Crystal	Space group	Method	Result	experiment
C4Si3V	P-43m	r2SCAN meta-GGA	density 3.52 g/cm³; energy above competing phases 327 meV/atom; cohesive energy 6.19 eV/atom; states at Fermi level 0.36 per eV per atom	-
TaW	Fd-3m	r2SCAN meta-GGA	density 18.07 g/cm³; energy above competing phases 39 meV/atom; cohesive energy 8.03 eV/atom; states at Fermi level 0.73 per eV per atom	-
CaFeN2	P21/c	r2SCAN meta-GGA	density 3.99 g/cm³; cohesive energy 4.67 eV/atom; states at Fermi level 0.226 per eV per atom	-
Br2CaO6	P-3	r2SCAN+rVV10	density 3.53 g/cm³; energy above competing phases 88 meV/atom; cohesive energy 3.20 eV/atom	-
InSiTe3	R-3	r2SCAN+rVV10	density 5.58 g/cm³; energy above competing phases -39 meV/atom; cohesive energy 3.29 eV/atom	-
indium(II) selenide	C2/m	r2SCAN+rVV10	density 4.94 g/cm³; energy above competing phases 43 meV/atom; cohesive energy 3.29 eV/atom	InSe (phase not stated): density 5.56 g/cm³
MoN5Zr3	C2/m	r2SCAN meta-GGA	density 6.78 g/cm³; energy above competing phases 52 meV/atom; cohesive energy 6.66 eV/atom; states at Fermi level 0.15 per eV per atom	-
BaCu2O3	I4_1/amd	r2SCAN meta-GGA	density 6.02 g/cm³; energy above competing phases 40 meV/atom; cohesive energy 4.52 eV/atom	-